Calculated properties

Within DFT-PBE, V substituting for Ti in HfZr2TiO8 (I-42m) (1 in 4) is found to have a substitutional energy of 2.39 eV.

P substituting for Si (site 3 of 5) in PbSi5C6 (Cm) (1 in 10) was studied in DFT (LDA) (remark: doubtful: it includes the strain energy of another functional's geometry), where its substitutional energy equals 1.84 eV.

A Zn-on-B substitution in calcite-type GaBO$_{3}$ (1 of 8 replaced) was studied in DFT-r2SCAN, where its substitutional energy equals 6.47 eV.

Within PBE+D3(BJ), V substituting for Mo (site 1 of 3) in Mo3ReS8 (Pmm2) (1 in 6) is found to have a substitutional energy of -0.50 eV.

Within DFT (LDA), a Br-on-S substitution in wurtzite CdS (1 of 24 replaced) (remark: doubtful: it includes the strain energy of another functional's geometry) is found to have a substitutional energy of 0.53 eV.

Within TPSS, Co substituting for Cu in Al2Cu (P-3m1) (1 in 9) (remark: doubtful: it includes the strain energy of another functional's geometry) is found to have a substitutional energy of -0.30 eV.

Within DFT-PBE, an Al-on-Cd substitution in CdHgS$_{2}$ (R3m) (1 of 7 replaced) (remark: doubtful: it includes the strain energy of another functional's geometry) is found to have a substitutional energy of -0.72 eV.

Sb substituting for Se in TiSnS3Se (P3m1) (1 in 4) was studied in DFT (LDA) (remark: doubtful: it includes the strain energy of another functional's geometry), where its substitutional energy equals 1.77 eV.

Within DFT-PBE, a Sn-on-B substitution in B$_{2}$S$_{2}$Te (I4$_{1}$md) (1 of 12 replaced) is found to have a substitutional energy of 1.35 eV.

A Sn-on-Ga substitution (site 2 of 2) in Sc$_{2}$InGa$_{2}$N$_{5}$ (R3m) (1 of 8 replaced) was studied in DFT-r2SCAN, where its substitutional energy equals 2.11 eV.

Within DFT-PBE, a Br-on-Se substitution in HfReS$_{2}$Se$_{2}$ (P$\bar{6}$m2) (ε$_{biaxial}$ = +2.4%, strain plane (0001) in the ordered-cell basis, doping level 1/8) (remark: doubtful: it includes the strain energy of another functional's geometry) is found to have a substitutional energy of -0.28 eV.

Within vdW-DF-C09, an In-on-Ir substitution in rutile-type IrO$_{2}$ (1 of 8 replaced) (remark: doubtful: it includes the strain energy of another functional's geometry) is found to have a substitutional energy of -0.85 eV.

An Al-on-Sn substitution in Sn$_{3}$SiGe$_{4}$ (P$\bar{4}$3m) (1 of 12 replaced) was studied in DFT-PBE (remark: doubtful: it includes the strain energy of another functional's geometry), where its substitutional energy equals -0.08 eV.

P substituting for Sb in Al2AsSb (R3m) (1 in 7) was studied in DFT-PBEsol, where its substitutional energy equals -1.03 eV.

Within DFT-r2SCAN, a N-on-O substitution (6-fold site) in BaTiO$_{3}$ (Cmm2) (+2.4% biaxial strain in the (110) plane, 1/18 doping) (remark: doubtful: it includes the strain energy of another functional's geometry) is found to have a substitutional energy of 4.94 eV.

Within DFT-r2SCAN, N substituting for C (site 2 of 2) in 4H-SiC (P63mc) (1 in 16) (remark: doubtful: it includes the strain energy of another functional's geometry) is found to have a substitutional energy of 0.22 eV.

As substituting for Te in Pb3S2Te (P-3m1) (1 in 4) was studied in DFT-r2SCAN (remark: doubtful), where its substitutional energy equals 1.45 eV.

Within DFT-PBEsol, a Sb-on-P substitution in wurtzite AlP (1 of 18 replaced) is found to have a substitutional energy of 1.34 eV.

Within DFT (LDA), an As-on-Se substitution (site 3 of 4) in TiSnSe$_{4}$ (P3m1) (1 of 16 replaced) (remark: doubtful: it includes the strain energy of another functional's geometry) is found to have a substitutional energy of 1.38 eV.

An O-on-N substitution in willemite-II Si$_{3}$N$_{4}$ (1 of 16 replaced) was studied in DFT-PBEsol, where its substitutional energy equals 0.78 eV.

Within DFT-PBE, Cd substituting for Cu in Cu2ZnO4 (Fddd) (1 in 8) is found to have a substitutional energy of 0.36 eV.

O substituting for N in Mg4HfN4 (P-43m) (1 in 16) was studied in DFT (LDA) (remark: doubtful: it includes the strain energy of another functional's geometry), where its substitutional energy equals -1.79 eV.

Within rSCAN, an In-on-Pb substitution in PbCdS$_{2}$ (R$\bar{3}$m) (1 of 7 replaced) (remark: doubtful: it includes the strain energy of another functional's geometry) is found to have a substitutional energy of 0.54 eV.

Within rVV10, Ta substituting for Nb in NbSiC2 (P63mc) (1 in 8) (remark: doubtful: it includes the strain energy of another functional's geometry) is found to have a substitutional energy of -0.10 eV.